DFT results

Compound & System & Functional & Remark & Core-level Zn 2p binding-energy shift (relative to its element's mean in the defect-free film) [eV] \\
\hline
amorphous InGaZnO4 of low density (5.53 g/cm³) & Zn atom (with a share of the trapped electrons; neighbours O at 1.93 and 1.97 Å; nearest metal Ga at 2.34 Å; 1.66 Å from the defect) at an O vacancy (charge 0; the missing O was bonded to 2 Ga and 3 Zn; nearest metals Zn at 1.7 Å, Ga at 1.7 Å, Ga at 2.3 Å, Zn at 2.4 Å and Zn at 2.5 Å) & HSE06 ΔSCF on r²SCAN geometries & not checked against measurements; a learned potential made the glass & 0.52 \\